Calculated properties

PBE linear response gives Mn4Rh (I4/m) (transition: Néel) a Curie-Weiss temperature by linear response of -2677 K.

r2SCAN meta-GGA predicts that tetragonal VCuBr$_4$ (P$\bar{4}$2c) (remark: the magnetic order is undecided) has a net magnetic moment of 0.3 μB per atom.

r2SCAN meta-GGA gives monoclinic barium aluminum pentafluoride (P2$_1$/m) a net magnetic moment of 0.0 μB per atom.

DFT (PBE) gives cubic Au$_4$PtU (F$\bar{4}$3m) a formation energy of -0.1 eV per atom.

r2SCAN+D4 predicts that monoclinic LuOHCl$_2$ (C2/m) has a formation energy of -2.4 eV per atom.

HSE06 hybrid DFT predicts that monoclinic H$_2$Si$_2$CO$_3$ (C2) has a formation energy of -1.7 eV per atom.

r2SCAN meta-GGA predicts that cubic NiCuAc$_2$O$_6$ (Fm$\bar{3}$m) has a density of 9.41 g/cm³, an energy above competing phases of -7 meV/atom, a cohesive energy of 5.65 eV/atom and a states at Fermi level of 0.13 per eV per atom.

r2SCAN meta-GGA gives Lu4FeC3 (Pm-3m) a net magnetic moment of 0.4 μB per atom.